First-principles data

formula & symmetry & case & method & remark & result \\
\hline
hydroxylated (001) surface of anatase TiO$_2$ with 4.7 terminal OH groups per nm² & - & C atom (in C7H18NSi, which has no bond to the surface; bonded to 3 H and Si; C-Si 1.85 Å; one of 2 alike) of reacted trimethyl(pyrrolidino)silane (turned into C7H18NSi (with H from the slab, with no bond to the surface)), adsorbate coverage of 0.78 per nm² & HSE06 ΔSCF on r2SCAN+rVV10 geometries & its lab check passed, but had no case like this; the real surface's full reconstruction is left out; other products may be lower & C 1s core ionization energy (relative to the vacuum level of the surface with no adsorbate, calibrated using one experimental peak) 290.41 eV \\
Zr(NMe2)4 adsorbed on bare In0.5Ga0.5As(110) & - & molecular adsorption, coverage 0.51 nm⁻² & r2SCAN+rVV10 & this method missed its lab check; the alloy is an ordered stand-in & E$_{ads}$ (negative for stable adsorption) -2.18 eV \\
Si (silicon) & Fd$\bar{3}$m, No. 227 & hafnium interstitial at the extrinsic Frank partial, Burgers vector 1/3⟨111⟩, line along ⟨110⟩, fault plane (111), core structure: 5/7 ring, with every atom fourfold, one defect per 15.4 Å of line & DFT-r2SCAN & - & d$_{min}$(Hf–X) in bulk, X = any neighboring atom, charge state +1 2.51 angstrom; net charge on the hafnium atom from Löwdin population analysis, for the bulk defect with total charge +1 0.06 e; Hirshfeld μ(Hf), bulk site, charge state +1 0.80 μ_B \\
4H-SiC & P63mc & Cl on C's site next to interstitial H, on the hexagonal site of C, net spin 0 μB at charge 0 and 1 μB at charge -1 & DFT-HSE06 & depends on the cell's size & ΔQ (0/-1) 1.46 amu^½ Å; peak atomic displacement for the 0/-1 charge-state pair 0.25 angstrom \\